Crystal	Symmetry	Theory	Remark	Result
V7Ti5	P-3m1	MEAM (force field)	-	wavenumber of the lowest-lying optical phonon at the Brillouin zone centre (negative if imaginary) 108.9 cm-1
HfSe5	Cmcm	SCAN	doubtful: it includes the strain energy of another functional's geometry	enthalpy of formation -0.73 eV/atom
Cu4AgTb	F-43m	PBEsol	doubtful	electronic DOS in a window of about ±0.4 eV centered on the Fermi energy 1.486 states/eV per atom
Sn2Al3FeY3	P-62m	HSE06	-	electronic DOS in a window of about ±0.4 eV centered on the Fermi energy 0.241 states/eV per atom